{"compound": "TiNb3Re2B4", "space_group": "Amm2", "method": "DFT (LDA)", "elastic shear modulus [GPa]": 211, "Young's modulus [GPa]": 517}